First-principles data

orthorhombic GaCuZrS3 in Cmcm, neutral copper on the sulfur site (3-fold site), relative to the pure elements, supercell of 36 atoms by HSE06 (remark: doubtful: it includes the strain energy of another functional's geometry) → energy of formation 3.5 eV
tetragonal NiMoTiHf in P4mm by vdW-DF-C09 → volume per atom 16 Å³/atom
YNb2Al4 in I4/mmm, neutral Al-on-Nb antisite, 28-atom cell, from the pure elements by OFR2 (remark: doubtful: it includes the strain energy of another functional's geometry) → energy of formation 0.6 eV
Ga5AlN3Sb3 in Cm, (010) surface, 11.1 Å film by TASK → VBM depth below vacuum 4.9 eV